Computed values

r2SCAN+rVV10 run on C10H9N3O2S2 [P-1] finished: average QTAIM charge of C = 0.33 e, average QTAIM charge of H = 0.18 e, average QTAIM charge of O = -1.19 e, average QTAIM charge of N = -0.97 e, average QTAIM charge of S = 0.15 e
DFT-r2SCAN run on CuMgY2 [Cmcm] finished: partial DOS of Y 4d states at E_F per eV and Y atom = 1.21, partial DOS of Cu 3d states at E_F per eV and Cu atom = 0.099
DFT-r2SCAN run on La2Cu3ZnGe4 [P-4m2] finished: imaginary part of the interband dielectric function at 0.5 eV = 79, imaginary part of the interband dielectric function at 0.75 eV = 40, imaginary part of the interband dielectric function at 1 eV = 23, imaginary part of the interband dielectric function at 1.25 eV = 16, imaginary part of the interband dielectric function at 1.5 eV = 17, imaginary part of the interband dielectric function at 2 eV = 21
DFT-r2SCAN run on In2Rh3Sb [Cmcm] finished: imaginary part of the interband dielectric function at 0.5 eV = 76, imaginary part of the interband dielectric function at 0.75 eV = 41, imaginary part of the interband dielectric function at 1 eV = 31, imaginary part of the interband dielectric function at 1.25 eV = 26, imaginary part of the interband dielectric function at 1.5 eV = 23, imaginary part of the interband dielectric function at 2 eV = 16
r2SCAN+rVV10 shifted to the HSE06 gap run on C14H13NO [Pc] finished: refractive index (589 nm, 20° from c) = 1.67, refractive index n_b at 589 nm = 1.83, n (λ = 589 nm, E at 27° to a) = 2.70
DFT-r2SCAN run on MgNb3Se6 [P6322] finished: ΔH_f = -1.1 eV/atom
DFT-r2SCAN run on Sr3Au4In4 [Immm] finished: ΔH_f = -0.7 eV/atom
r2SCAN+rVV10 run on C15H14N2O2S [P-1] finished: ΔE(VB1–VB2) = 0.01 eV